formula & space group & functional & result \\
\hline
Sr2Ni3Sn5 & Ibam & r²SCAN & average net Bader charge per Sr atom 1.35 e; average net Bader charge per Ni atom -0.55 e; average net Bader charge per Sn atom -0.21 e \\
TaWO6 & Fm-3m & r²SCAN & tantalum electric field gradient (V_zz) 0.00 ×10²¹ V/m²; tungsten electric field gradient (V_zz) 0.00 ×10²¹ V/m²; oxygen electric field gradient (V_zz) 0.26 ×10²¹ V/m²; asymmetry parameter η of the O EFG tensor 0.00; absolute value of eQV_zz/h at the oxygen nucleus 0.159 MHz; maximum oxygen nuclear quadrupole resonance (NQR) frequency 0.048 MHz \\
Ba2CaAg2S4 & C2/m & HSE & theoretical energy band gap 2.44 eV \\
CaLaY2Se4 & P2/m & r2SCAN+rVV10 & Re(ε) at 633 nm -1.8; Im(ε) at 633 nm 2.6 \\